Computed values

Formula & Space group & System & Functional & Work function φ [eV] \\
\hline
Nb$_{2}$B$_{3}$ & Cmcm & (101) slab & DFT (r2SCAN) & 4.22 \\
Ac$_{3}$P$_{2}$S & Immm & (001) slab & r2SCAN+rVV10 & 1.97 \\
W$_{4}$IrB$_{4}$ & C2/m & (112) slab & DFT (r2SCAN) & 4.93 \\
Ru$_{2}$Si & Pnma & (010) slab & DFT (r2SCAN) & 4.81 \\
Ti$_{2}$Co & I4/mmm & (103) slab & DFT (r2SCAN) & 4.12 \\
Y$_{2}$C$_{2}$Te & I4$_{1}$/amd & (110) slab & r2SCAN+rVV10 & 2.96 \\
Sc2Ru3Sn2 & I4/mmm & (001) surface & DFT (r2SCAN) & 4.37 \\
Mn$_{4}$GeP & Pnma & (013) slab & DFT (r2SCAN) & 3.98 \\
FeNiAl$_{2}$ & P4/mmm & (111) slab & DFT (r2SCAN) & 4.67 \\
Li$_{3}$Ti$_{3}$Nb$_{5}$Co$_{8}$Si$_{8}$ & Amm2 & (100) slab, NM calculation & DFT (r2SCAN) & 3.94 \\
Ce2Ni4Al3 & Cmce & (101) surface, no spin & DFT (r2SCAN) & 3.85 \\
YRh2 & P63/mmc & (10-10) surface & DFT (r2SCAN) & 3.21 \\
Ca$_{3}$AlGe$_{2}$ & Pnma & (101) slab & DFT (r2SCAN) & 2.33 \\
ZrTiC & F$\bar{4}$3m & (100) slab & DFT (r2SCAN) & 3.56 \\
CaLaO$_{2}$ & R$\bar{3}$m & (10$\bar{1}$4) slab & DFT (r2SCAN) & 2.52 \\
Cs13Pd5C12 & R-3 & (11-20) surface & DFT (r2SCAN) & 1.70 \\
LaPd4Al & P4/mmm & (112) surface & DFT (r2SCAN) & 3.72 \\
NaLa$_{2}$S$_{3}$ & P$\bar{3}$m1 & (0001) slab & DFT (r2SCAN) & 1.65 \\
Zr$_{5}$InBi$_{3}$ & P6$_{3}$/mcm & (10$\bar{1}$0) slab & DFT (r2SCAN) & 4.07 \\
Sb4Te & R-3m & (0001) surface & r2SCAN+D4 & 5.31 \\
V$_{3}$Be$_{2}$Si & Cmcm & (100) slab & DFT (r2SCAN) & 3.95 \\
ScGa$_{2}$ & Imma & (011) slab & DFT (r2SCAN) & 4.49 \\
Pr$_{2}$PdSn$_{6}$ & Cmmm & (150) slab & DFT (r2SCAN) & 3.64 \\
LaRhPdSi$_{2}$ & I$\bar{4}$m2 & (112) slab & DFT (r2SCAN) & 3.82 \\
Pt2SnSb & Pmmn & (101) surface & DFT (r2SCAN) & 4.65 \\
CaCu$_{2}$Ga$_{2}$ & I4/mmm & (103) slab & DFT (r2SCAN) & 4.01 \\
Cu3Zr8N12 & R-3m & (0001) surface & DFT-PBEsol & 5.39 \\
TiNiZn$_{2}$ & Fm$\bar{3}$m & (211) slab, NM calculation & DFT (r2SCAN) & 4.28 \\
Fe$_{2}$SiB$_{2}$ & Cmmm & (111) slab & DFT (r2SCAN) & 4.73 \\
Pt$_{3}$AlGeSi & P2$_{1}$/c & (20$\bar{1}$) slab & DFT (r2SCAN) & 4.62 \\
Y3Pd4 & R-3 & (41-50) surface & DFT (r2SCAN) & 3.35 \\
Ba$_{2}$FeO$_{4}$ & I4/mmm & (001) slab & DFT (r2SCAN) & 1.99 \\